First-principles data

AgNi2GaF8(010) slab [No. 65], 10.1 Å thick / GGA-PBEsol / E_vac − E_VBM: 6.14 eV
SnZnSeTe, neutral Sn-on-Zn antisite in a sheet, 36-atom cell / HISS (remark: doubtful) / E_vac − E_VBM: 5.89 eV
BaBePH(11-20) slab [No. 156], 6.0 Å thick / rVV10+SOC / E_vac − E_VBM: 3.76 eV
Pb2OF2(100) slab [No. 137], 8.2 Å thick / GGA-PBEsol / E_vac − E_VBM: 6.38 eV
BaSrSi(100) slab [No. 62], 16.8 Å thick / HSE / E_vac − E_VBM: 1.94 eV
PbVO3Cl(001) slab [No. 62], 10.7 Å thick / TM / E_vac − E_VBM: 7.27 eV
Ga5P2Sb3(100) slab [No. 44], 8.3 Å thick / r2SCAN-L / E_vac − E_VBM: 4.97 eV
Sn2Si5C(010) slab [No. 8], 7.7 Å thick / HSE / E_vac − E_VBM: 4.99 eV